Q: What does r2SCAN give for monoclinic Bi₃Cu₂PSi₂ [C2]?
A: The ρ_calc is 6.948 g/cm3, the average nearest-neighbor distance ⟨d_NN⟩ is 2.403 Å, the lattice parameter along the a axis is 11.94 Å, the b-axis length is 6.329 Å, the lattice parameter c is 5.627 Å and the lattice parameter β (conventional cell) is 109.0 deg.

Task: estimate the r2SCAN result for tetragonal AlGaYZn₂ [P4/nmm].
Answer: ρ_calc 5.842 g/cm3 and average nearest-neighbor distance ⟨d_NN⟩ 2.593 Å

Q: What does r2SCAN give for trigonal ordered HfSe₀.₅S₀.₅ [P3̄m1]?
A: The ρ_calc is 10.76 g/cm3, the average nearest-neighbor distance ⟨d_NN⟩ is 2.662 Å, the lattice parameter along the a axis is 3.388 Å, the lattice parameter c is 29.05 Å and the average nearest-neighbor distance at the 6-coordinate Hf site is 2.669 Å.

Task: estimate the r2SCAN result for tetragonal HfS₆SnSr₂ [P4mm].
Answer: ρ_calc 4.124 g/cm3, average nearest-neighbor distance ⟨d_NN⟩ 2.546 Å, lattice parameter along the a axis 4.734 Å, lattice parameter c 11.95 Å and average nearest-neighbor distance at the 2-coordinate S site 2.645 Å

Q: What does r2SCAN give for orthorhombic Ag₂Mn₃Rh [Amm2] (remark: not the ground state)?
A: The ρ_calc is 8.485 g/cm3, the average nearest-neighbor distance ⟨d_NN⟩ is 2.705 Å, the lattice parameter along the a axis is 4.685 Å, the b-axis length is 8.318 Å, the lattice parameter c is 4.856 Å and the average nearest-neighbor distance at the 12-coordinate Mn site is 2.818 Å.

Q: What does PBEsol give for hexagonal B₂DyFe₃ [P6/mmm]?
A: The ρ_calc is 9.211 g/cm3, the average nearest-neighbor distance ⟨d_NN⟩ is 2.191 Å, the lattice parameter along the a axis is 5.028 Å, the lattice parameter c is 2.895 Å and the average nearest-neighbor distance at the 4-coordinate Fe site is 2.050 Å.

Task: estimate the r2SCAN result for tetragonal MgNi₄Si₃Y₂ [P4̄m2].
Answer: ρ_calc 5.631 g/cm3, average nearest-neighbor distance ⟨d_NN⟩ 2.460 Å, lattice parameter along the a axis 3.990 Å, lattice parameter c 9.654 Å and average distance from the Si site to the atoms in its nearest-neighbour shell 2.343 Å

Q: What does r2SCAN give for orthorhombic Ag₄BaSe₃ [Cmcm]?
A: The ρ_calc is 6.910 g/cm3, the average nearest-neighbor distance ⟨d_NN⟩ is 2.720 Å, the lattice parameter along the a axis is 4.486 Å, the b-axis length is 15.26 Å, the lattice parameter c is 11.32 Å and the average distance from the Ag site to the atoms in its nearest-neighbour shell is 2.919 Å.